r²SCAN predicts that calcium metagermanate wollastonite has an energy above the ground-state hull of 12 meV per atom, an E_coh of 5.42 eV atom⁻¹ and a crystal density of 3.69 g/cm^3. In the lab, it shows a density of 3.75 g/cm³ (wollastonite type).

r²SCAN gives CdGeAsP (Cc) an energy above the ground-state hull of 3 meV per atom, an E_coh of 2.96 eV atom⁻¹ and a crystal density of 5.07 g/cm^3.